| Crystal | Case | Functional | Remark | Result |
|---|---|---|---|---|
| Ni(NH2)⁻ formation through loss of neutral NH2 in DEA to gaseous Ni(NH2)2 | - | r²SCAN-D4//ωB97X-D3(BJ) | not checked against measurements; a ground state's spin is unsure | thermochemical threshold energy at 0 K 2.59 eV |
| GaN(0001) (0.75 ML OH and 0.25 ML H2O filling the Ga top sites) + 5.7 HF adsorbed per nm² | A = 1.05 nm² per surface cell | r²SCAN+rVV10 | a rebuilt layer, which a real surface needn't reach; from a provisional projection; the polar slab has an unscreened field; the starting surface has a lower form | mean ICOHP of the intact back bonds to N before the modification (surface Ga bonded to 1 F of the added atoms) -5.64 eV; mean ICOHP of the intact back bonds to N after the modification (surface Ga bonded to 1 F of the added atoms) -5.74 eV |